Calculated properties

Formula  Method  net magnetization [μB per atom]
ilmenite TiCoO₃  hybrid DFT (HSE06)  0.60